Simulation summary

compound  case  functional  remark  surface stress σs parallel to the 7.29 Å side of the cell (+ tensile, − compressive) [N/m]  surface stress σs perpendicular to the 7.29 Å cell vector (negative if compressive) [N/m]  absolute shear surface stress along the 7.29 Å lattice vector [N/m]
a free-standing (111) film of 2 cation layers cut from monoclinic (P21/c) Hf0.5Zr0.5O2  Hf and Zr in alternate planes, with 4 H2O taken up on each face per 49 Å² cell  r²SCAN+rVV10  not checked against measurements  1.31  -0.44  0.32